Calculated properties

Within r²SCAN, a (110) slab of cubic Ag2MoO4 (Fd-3m) is found to have a specific surface energy of 0.47 J m-2.